DFT results

Q: What does r2SCAN give for orthorhombic LaPdGa2Ge [Imm2, #44]?
A: The first-neighbor distance r(Ga–Ge) is 2.52 Å, the shortest Ga–Ga bond length is 2.54 Å, the first-neighbor distance r(Pd–Ga) is 2.55 Å and the first-neighbor distance r(La–Ge) is 3.26 Å.

Q: What does r2SCAN give for tetragonal CaAg2Sn2 [I4/mmm, #139]?
A: The mean imaginary part of the interband dielectric function from 800 to 2500 nm is 17.